Q: What does r²SCAN give for ScCoCu (space group Imma)?
A: The normalized volume derivative of the magnetic moment, (V/M)(dM/dV) is 1.64 and the bulk modulus B is 125 GPa.

Task: estimate the r²SCAN result for Sc2VRh5B2 (space group P4/mbm).
Answer: normalized volume derivative of the magnetic moment, (V/M)(dM/dV) 1.71 and bulk modulus B 212 GPa

Task: estimate the r²SCAN result for WCoIr2 (space group Cmcm).
Answer: normalized volume derivative of the magnetic moment, (V/M)(dM/dV) 1.98 and bulk modulus B 316 GPa

Task: estimate the r²SCAN result for W2Mn3Si (space group P63/mmc).
Answer: normalized volume derivative of the magnetic moment, (V/M)(dM/dV) 2.03 and bulk modulus B 252 GPa

Task: estimate the r²SCAN result for Ba2MgAgZn2 (space group Ibam).
Answer: normalized volume derivative of the magnetic moment, (V/M)(dM/dV) 0.82 and bulk modulus B 23.7 GPa

Q: What does r²SCAN give for VCo7 (space group Fm-3m)?
A: The normalized volume derivative of the magnetic moment, (V/M)(dM/dV) is 0.96 and the bulk modulus B is 178 GPa.

Q: What does r2SCAN+U give for BaV7O9 (space group P4/mmm)?
A: The normalized volume derivative of the magnetic moment, (V/M)(dM/dV) is 1.08 and the bulk modulus B is 165 GPa.

Q: What does r²SCAN give for Co7Ga3 (space group C2/m)?
A: The normalized volume derivative of the magnetic moment, (V/M)(dM/dV) is 0.75 and the bulk modulus B is 183 GPa.